DFT results

DFT-r2SCAN predicts that HfFeAl₄ in Pmma has an EFG V_zz (Hf) of 15.5 ×10²¹ V/m², a η_Q(Hf) of 0.91, a magnitude of C_Q(Hf) of 1262 MHz, a highest nuclear quadrupole resonance frequency of hafnium of 246 MHz, an EFG V_zz (Fe) of -3.54 ×10²¹ V/m² and a η_Q(Fe) of 0.07.
DFT-r2SCAN predicts that ZrNi₄Ga₂Al in R-3m has a Zr 4d contribution to N(E_F) in states per eV per Zr atom of 1.01, a Ni 3d contribution to N(E_F) in states per eV per Ni atom of 0.62, a Ga 4s contribution to N(E_F) in states per eV per Ga atom of 0.047, a Ga 4p contribution to N(E_F) in states per eV per Ga atom of 0.32 and an Al 3p contribution to N(E_F) in states per eV per Al atom of 0.20.
DFT-r2SCAN gives Y₄Au₉Al₁₃ in P-6m2 an E_form of -0.71 eV atom⁻¹.
r²SCAN+U gives MgCoF₅ in P2₁/c a calculated smallest direct gap of 2.45 eV.
DFT-r2SCAN predicts that AgFeOSe in P4/nmm has a net spin moment of 0.00 Bohr magnetons per atom.
r²SCAN+U+rVV10 gives RbYVBr6 in P-31c an avg. spin mag. moment per V (own + induced) of 3 μ_B.
DFT-r2SCAN gives TiAu₆Al₂ in Fmmm an ε_2^inter(0.5 eV) of 17, an ε_2^inter(0.75 eV) of 25, an ε_2^inter(1 eV) of 30, an ε_2^inter(1.25 eV) of 27, an ε_2^inter(1.5 eV) of 28 and an ε_2^inter(2 eV) of 26.
DFT-r2SCAN predicts that Sr₆NbO₈ in Fm-3m has an electron effective mass for density of states calculations of 1.6 mₑ, a 300 K effective density of conduction-band states N_C of 5e+19 per cm³, an energy offset of the next same-spin conduction band of 0.00 eV, a hole effective mass of 11 mₑ, a m*_DOS,h of 8.3 mₑ and an effective density of states at the valence band edge at 300 K of 6e+20 per cm³.
DFT-r2SCAN gives HfZn₂ in P6₃/mmc an ε_2^inter(0.5 eV) of 63, an ε_2^inter(0.75 eV) of 30, an ε_2^inter(1 eV) of 52, an ε_2^inter(1.25 eV) of 33, an ε_2^inter(1.5 eV) of 26 and an ε_2^inter(2 eV) of 14.
DFT-r2SCAN gives K₂PtAs₂Se₆ in P-3 a r2SCAN E_g w/o SOC of 0.81 eV.
DFT-r2SCAN gives Ta6PtSn in Pm-3 an avg. Bader vol. (Ta) of 16.5 Å3, an avg. Bader vol. (Pt) of 23.0 Å3 and an avg. Bader vol. (Sn) of 20.8 Å3.
DFT-HSE06 gives Ag₂SiF₆ (silver fluosilicate) in C2/m a calculated band-gap energy of 4.56 eV.